First-principles data

K2Na(SCN)3 (R3) by DFT-r2SCAN => differential Raman cross-section per unit volume of the most intense peak above 50 cm⁻¹ 90.9 10⁻⁹ per cm and steradian, Raman efficiency summed over all non-longitudinal modes above 50 cm⁻¹ 488.9 10⁻⁹ per cm and steradian, area fraction of the strongest peak in the Raman spectrum 19 %, frequency of the highest optical mode at q = 0 neglecting LO–TO splitting 2126 cm^-1